bare TiN(100), tricarbonyl(trimethylenemethane)ruthenium adsorbed on a full inhibitor layer of (dimethylamino)dimethyl(octyl)silane (bound by SiMe2(nOct)(NMe2) → SiC12H28N* + ½ H2; 1.1 per nm²), 1.78 nm² cell by rev-vdW-DF2//r2SCAN+rVV10 (remark: not checked against measurements) → non-dissociative adsorption energy (negative if bound) -0.43 eV